DFT results

Within ωB97M-V/SMD//B3LYP-D4, the second intermediate (Int2) in aqueous F⁻ cleavage of the Ta-O bond in the TaO(OH)2-OTaO(OH)2 Ta2O5 cluster model (6 further explicit waters, etchant at 1 mol/L, a path on which the metal first binds the new group; at this point: with the bond whole and a new group other than water on the metal) is found to have a Ta–O(leaving group) Wiberg bond index of 0.28, an intrinsic atomic orbital (IAO) charge on the Ta center of 1.93 e, an IAO partial charge of the leaving oxygen atom of -0.83 e and a Wiberg index of the Ta–F bond just formed of 0.53.
the second intermediate in Ta–O bond cleavage of TaO(OH)2-OTaO(OH)2 (Ta2O5 cluster model) by H3PO4 in water (6 further explicit waters, etchant at 1 mol/L, a path on which the metal first binds the new group; at this point: with the bond whole and a new group other than water on the metal) was studied in ωB97M-V/SMD//B3LYP-D4, where its Ta–O(leaving group) Wiberg bond index equals 0.48, its intrinsic atomic orbital (IAO) charge on the Ta center equals 2.00 e and its IAO partial charge of the leaving oxygen atom equals -0.80 e.